InAl6P7 in R3m, -1% uniaxial strain along [11-20]
functional: SevenNet-l3i5 (machine-learned potential)
mean atomic volume: 21.4 Å^3/atom

Ba8GeP8Sn3 in P1, -2.4% (001) biaxial strain
functional: DFT-PBEsol
electron band mass: 0.44 mₑ

HfMo5 in Cmmm, on the lattice of VMo5
functional: DFT-HSE06
DOS near EF (about ±0.2 eV): 0.342 states/eV per atom
polycrystalline shear modulus in the Voigt-Reuss-Hill approximation: 136.2 GPa
E_Hill: 358.6 GPa
VRH Poisson's ratio: 0.317
aggregate compressional wave velocity VP: 6.466 km s⁻¹
transverse elastic wave velocity in the polycrystal: 3.348 km s⁻¹

YSi2 in C2/m
functional: DFT-HSE06
E_f: -0.61 eV/atom

BrCs2I5K4 in Amm2
functional: DFT-r2SCAN
hole effective mass (harmonic mean over directions): 1.276 mₑ

AsNb in I41md, -1.5% uniaxial deformation along [110]
functional: BEEF-vdW
strain energy: 3.922 meV/atom
uniaxial normal stress (compression negative): -4.778 GPa

Mg2S5TeZn4 in P3
functional: GLLB-SC
hole effective mass (harmonic mean over directions): 0.495 mₑ

FeSnY in P4/nmm, at the lattice parameters of YFeGe
functional: DFT-r2SCAN
remark: doubtful: the cells may be in different spin or electronic states, so their differences needn't come from the stated change
net magnetization: 0.90 μB per atom

Ca8Co in Fm-3m, +1.5% uniaxial deformation along [110]
functional: DFT (LDA)
remark: doubtful
DOS near EF (about ±0.2 eV): 0.814 states/eV per atom

RuSe4 in C2/m
functional: rev-vdW-DF2
mean atomic volume: 21.2 Å^3/atom

SrLaZn2Si2 in C2/m
functional: DFT-PBEsol
mean atomic volume: 22.3 Å^3/atom

BiCu in Pmma, +2% (001) biaxial strain
functional: r2SCAN+D3(BJ)
remark: doubtful
DOS near EF (about ±0.2 eV): 0.329 states/eV per atom

AsSc2Se in Pmmn
functional: DFT-HSE06
compression modulus: 89 GPa

Cd4Zn4Se7Te in P3m1, +2.25% shear strain between [11-20] and [0001]
functional: DFT-HSE06
calculated smallest direct gap: 0.743 eV
strain energy: 0.698 meV/atom
shear component of the stress tensor: 0.371 GPa

Cu2Au3Sb in Cmmm
functional: HSE12s
remark: without LO-TO splitting
maximum zone-center phonon frequency (no LO-TO splitting): 142 cm⁻¹

AsBGaP in R3m, -1.2% (0001) biaxial strain
functional: PET-MAD-S 1.6 (machine-learned potential)
lowest optical phonon frequency at Γ (imaginary shown as negative): 105.6 cm⁻¹

Al4IrNi2Pt in Pmm2
functional: BLYP
E_f: -0.81 eV/atom

IrTiV3Zr in R3m
functional: r2SCAN+rVV10
DOS near EF (about ±0.2 eV): 0.492 states/eV per atom

Be2HgSe3 in Cc
functional: DFT-r2SCAN
calculated Eg: 2.03 eV

C6H12N2O8 in P-1
functional: DFT-r2SCAN
remark: doubtful: it includes the strain energy of another functional's geometry
E_f: -0.76 eV/atom

AlO3V in P63/mmc
functional: DFT-r2SCAN
E_f: -2.97 eV/atom

NbP2 in C2/m, +3% biaxial strain in the (001) plane
functional: DFT-PBEsol
strain energy: 24.82 meV/atom
average in-plane normal stress (+ tensile, − compressive): 8.124 GPa

CdI4V in C2/m
functional: r2SCAN+D3(BJ)
net magnetization: 0.50 μB per atom

CoNiPtSi3 in Pmm2, -1% (100) biaxial strain
functional: DFT-PBEsol
DOS near EF (about ±0.2 eV): 0.551 states/eV per atom
strain energy: 0.819 meV/atom
average in-plane normal stress (+ tensile, − compressive): -0.944 GPa

C4H4Cl2 in P-1
functional: HSE06+D3
density: 1.470 g/cm3
mean NN distance: 1.209 angstrom
lattice parameter a: 4.221 angstrom
unit-cell edge length b: 5.563 angstrom
lattice parameter c: 11.91 angstrom
average distance from the Cl site to its first coordination shell: 1.710 angstrom

CaCuSr4 in P4/mmm
functional: HSEsol
polycrystalline shear modulus in the Voigt-Reuss-Hill approximation: 5.83 GPa
E_Hill: 15.52 GPa
elastic stiffness constant C11: 34.89 GPa
elastic stiffness constant C12: 1.42 GPa
elastic stiffness constant C13: 11.89 GPa
elastic stiffness constant C33: 19.43 GPa

MoNbSe4 in Pmma
functional: rev-vdW-DF2
calculated Eg: 0.00 eV

AlAgF6 in R-3
functional: HLE17
remark: doubtful: the average over energy may be far from the value at the Fermi level itself, and can even change the other way
DOS near EF (about ±0.2 eV): 1.335 states/eV per atom

OSn3Zr in Pm-3m
functional: DFT-r2SCAN
DOS near EF (about ±0.2 eV): 0.417 states/eV per atom
polycrystalline shear modulus in the Voigt-Reuss-Hill approximation: 28.83 GPa
E_Hill: 78.43 GPa
elastic stiffness constant C11: 130.2 GPa
elastic stiffness constant C12: 75.46 GPa
elastic stiffness constant C44: 29.86 GPa

Br4CN2S3 in Pna21
functional: optB88-vdW
remark: without LO-TO splitting
maximum zone-center phonon frequency (no LO-TO splitting): 1292 cm⁻¹

Bi4CsK2RbSr4 in I4mm, -1.6% (001) biaxial strain
functional: DFT-PBEsol
mean atomic volume: 45.3 Å^3/atom

As2AuGa3Se2 in P-4m2
functional: MACE-MPA-0 (machine-learned potential)
mean atomic volume: 24.8 Å^3/atom